First-principles data

formula & space group & system & theory & remark & harmonic average of the effective mass of holes over crystal directions [m_e] \\
\hline
lanthanum lutetium oxide (LaLuO$_3$) & #156 & - & PBEsol & doubtful & 1.074 \\
Ba$_3$SnTa$_2$O$_9$ & #164 & - & r2SCAN & - & 0.515 \\
scandium orthoaluminate (ScAlO$_3$) & #146 & -1.5% biaxial (0001) strain at constant perpendicular cell length & PBEsol & doubtful & 3.361 \\
spinel trigermanium tetranitride & - & +1% strain applied along the [110] axis & LDA & doubtful & 0.818 \\